Sn2GeSi (P3m1), +1.5% biaxial strain in the (11-20) plane; mBEEF; N(E) within ~0.2 eV of E$_F$: 0.204 states/eV per atom; mean magnitude of the group velocity on the Fermi surface: 4.277 10⁵ m/s; E(ε) − E(0): 4.004 meV per atom; average in-plane normal stress (+ tensile, − compressive): 1.721 GPa
Zr$_4$GaSi (I422); HSE06 hybrid DFT; N(E) within ~0.2 eV of E$_F$: 0.617 states/eV per atom